Simulation summary

Q: What does r2SCAN give for the (110) ScZrP$_2$ surface in P4/mmm, tetragonal?
A: The workfunction is 3.73 eV.

Task: estimate the r2SCAN result for the (116) PdCu$_3$Be$_4$ surface in I4/mmm, tetragonal.
Answer: workfunction 4.78 eV

Task: estimate the r2SCAN result for the (110) Sc$_3$AlO surface in Pm$\bar{3}$m, cubic.
Answer: workfunction 2.82 eV

Task: estimate the r2SCAN result for the (11-2) surface of CoNiSi in C2/m.
Answer: workfunction 4.92 eV